zircon (ZrSiO4), complex of a lanthanum-on-zirconium substitution and a missing oxygen atom (La_Zr–V_O), charge -2, spin 1/2, about Cs symmetry, nucleus: Zr with 7 O at 2.13 to 2.32 Å, with the most spin / DD-PBE0 on HSE06 geometries (remark: hardly checked against measurements for such a metal; much of the isotropic part may be the PAW potential's error; the isotropic part is numerically unsure by about 3 MHz; the orbital term is left out, and may be large; the isotropic part lacks core polarization) / a_iso(⁹¹Zr): 10.8 MHz
C (Fd-3m), vacancy of C next to a vacancy of C, net spin 1 μB at charge -1 and 0 μB at charge -2 / DD-r2SCAN (remark: the spin is unsure; may be a broken-symmetry spin state; such values missed their lab check) / emission linewidth at 0 K for electron capture by the -1 charge state: 0.20 eV / 0 K emission peak width (FWHM) for capture of a VBM hole by the -2 charge state: 0.22 eV